Simulation summary

amorphous In-Ga oxide (In:Ga = 1:2), Ga atom (bonded to 5 O; 2.49 Å from the defect) at interstitial H (charge +1; as a hydroxyl; nearest metals Ga at 2.5 Å, In at 2.6 Å, Ga at 2.6 Å, In at 2.7 Å and In at 2.9 Å); HSE06 on r2SCAN geometries (remark: such values missed their lab check; a learned potential made the glass); gallium-71 quadrupolar coupling C_Q -14.2 MHz
a-Ga-Zn-O (cation ratio Ga:Zn = 2:1), Ga atom (bonded to 4 O; 3.49 Å from the defect) at an O vacancy (charge 0; the missing O was bonded to 3 Ga; nearest metals Ga at 1.4 Å, Ga at 1.9 Å, Ga at 2.7 Å, Zn at 3.2 Å and Ga at 3.5 Å); HSE06 on r2SCAN geometries (remark: such values missed their lab check; a learned potential made the glass); gallium-71 quadrupolar coupling C_Q 30.4 MHz
amorphous 1:1:2 indium-gallium-zinc oxide, Ga atom (with a share of the trapped electrons; neighbours O at 1.86, 1.87 and 1.95 Å; nearest metal In at 2.58 Å; 2.98 Å from the defect) at interstitial H (charge -1; as a hydroxyl; nearest metals Zn at 2.5 Å, Ga at 2.5 Å, Zn at 2.6 Å, Ga at 2.7 Å and Zn at 2.8 Å); HSE06 on r2SCAN geometries (remark: such values missed their lab check; a learned potential made the glass; metals trap two of the electrons, and in HSE06 such forms are almost never as stable as charge +1; includes a lasting rearrangement of the glass); gallium-71 quadrupolar coupling C_Q 19.7 MHz; quadrupolar asymmetry parameter η_Q 0.57
a-In-Ga-O (cation ratio In:Ga = 1:5), Ga atom (bonded to 4 O; 2.67 Å from the defect) at an O vacancy holding one H (charge -1; as H on metal; the missing O was bonded to 1 In and 2 Ga; nearest metals Ga at 1.6 Å, Ga at 2.0 Å, In at 2.2 Å, Ga at 3.3 Å and Ga at 3.3 Å); HSE06 on r2SCAN geometries (remark: such values missed their lab check; a learned potential made the glass; metals trap two of the electrons, and in HSE06 such forms are almost never as stable as charge +1); gallium-71 quadrupolar coupling C_Q -13.8 MHz
amorphous In-Ga oxide (In:Ga = 1:1), Ga atom (neighbours O at 1.79, 1.87, 1.87 and 2.00 Å; nearest metal In at 3.01 Å; 2.3 Å from the defect) at an O vacancy (charge +2; the missing O was bonded to 1 In and 3 Ga; nearest metals Ga at 2.2 Å, Ga at 2.3 Å, Ga at 2.3 Å, In at 2.7 Å and Ga at 3.0 Å); DFT-r2SCAN (remark: such values missed their lab check; a learned potential made the glass); gallium-71 quadrupolar coupling C_Q 35.8 MHz; quadrupolar asymmetry parameter η_Q 0.59
amorphous Ga-Zn oxide (Ga:Zn = 5:1), Ga atom (bonded to 4 O; 3.00 Å from the defect) at an O vacancy (charge +2; the missing O was bonded to 3 Ga; nearest metals Ga at 2.3 Å, Ga at 2.3 Å, Ga at 2.9 Å, Ga at 3.0 Å and Zn at 3.3 Å); HSE06 on r2SCAN geometries (remark: such values missed their lab check; a learned potential made the glass; includes a lasting rearrangement of the glass); gallium-71 quadrupolar coupling C_Q -16.7 MHz
a-Ga-Zn-O (cation ratio Ga:Zn = 1:1), Ga atom (bonded to 4 O; 2.69 Å from the defect) at interstitial H (charge -1; as H on metal; nearest metals Zn at 1.6 Å, Zn at 1.6 Å, Ga at 2.7 Å, Ga at 3.0 Å and Ga at 3.4 Å); HSE06 on r2SCAN geometries (remark: such values missed their lab check; a learned potential made the glass; usually not the lowest form at this charge; includes a lasting rearrangement of the glass); gallium-71 quadrupolar coupling C_Q 13.5 MHz
amorphous 1:4:1 indium-gallium-zinc oxide, Ga atom (bonded to 5 O; 3.78 Å from the defect) at an O vacancy holding one H (charge -1; as H on metal; the missing O was bonded to 1 In, 1 Ga and 1 Zn; nearest metals Ga at 1.7 Å, In at 2.0 Å, Zn at 2.2 Å, Ga at 3.2 Å and Ga at 3.7 Å); HSE06 on r2SCAN geometries (remark: such values missed their lab check; a learned potential made the glass; metals trap two of the electrons, and in HSE06 such forms are almost never as stable as charge +1); gallium-71 quadrupolar coupling C_Q 11.1 MHz
amorphous Ga-Zn oxide (Ga:Zn = 1:2), Ga atom (bonded to 4 O at 1.82 to 1.92 Å) (the higher in coupling of 2 such), defect-free, quenched sample 6; LAK on r2SCAN geometries (remark: such values missed their lab check; a learned potential made the glass); gallium-71 quadrupolar coupling C_Q 14.9 MHz
amorphous 3:1:1 indium-gallium-zinc oxide, Ga atom (with a share of the trapped electrons; neighbours O at 1.87, 1.94 and 2.11 Å; nearest metal Zn at 2.33 Å; 1.09 Å from the defect) at an O vacancy with one H 3.9 Å away (charge -1; as H on metal; the missing O was bonded to 2 In and 1 Zn; the metals nearest to the vacant site are Ga at 1.1 Å, Zn at 1.8 Å, Zn at 2.0 Å, In at 3.3 Å and Zn at 3.4 Å); LAK on r2SCAN geometries (remark: such values missed their lab check; a learned potential made the glass; it may ionize in a larger cell; metals trap two of the electrons, and in HSE06 such forms are almost never as stable as charge +1; the sign means little, as η is near 1); gallium-71 quadrupolar coupling C_Q 36.3 MHz; quadrupolar asymmetry parameter η_Q 0.99
amorphous InGaZnO4 quenched at 270 K/ps, Ga atom (bonded to 5 O; 3.80 Å from the defect) at an O vacancy with one H 4.0 Å away (charge +1; as H on metal; the missing O was bonded to 1 In and 2 Zn; the metals nearest to the vacant site are Zn at 1.8 Å, In at 2.2 Å, Zn at 2.3 Å, In at 2.8 Å and Ga at 3.1 Å); LAK on r2SCAN geometries (remark: such values missed their lab check; a learned potential made the glass; includes a lasting rearrangement of the glass); gallium-71 quadrupolar coupling C_Q 13.7 MHz
amorphous In-Ga-Zn oxide (In:Ga:Zn = 1:3:6), Ga atom (with a share of the trapped electrons; neighbours O at 1.84, 1.85 and 1.86 Å; nearest metal Ga at 2.43 Å; 1.61 Å from the defect) at an O vacancy (charge 0; the missing O was bonded to 2 Ga and 1 Zn; nearest metals Ga at 1.5 Å, Ga at 1.6 Å, Zn at 2.4 Å, Ga at 3.3 Å and Zn at 3.5 Å); DFT-r2SCAN (remark: such values missed their lab check; a learned potential made the glass); gallium-71 quadrupolar coupling C_Q -15.4 MHz; quadrupolar asymmetry parameter η_Q 0.40